DFT results

We ran DFT-HSE06 on Ge2LuO7Y (C2) (remark: doubtful: it includes the strain energy of another functional's geometry) and found that its energy of mixing ΔE_mix (reference states: Lu2Ge2O7 and Y2Ge2O7, both in space group C2/m) is -0.535 meV/atom.